## VW<sub>3</sub>CN<sub>3</sub> [#156]
DFT-PBEsol results
formation energy: -0.50 eV per atom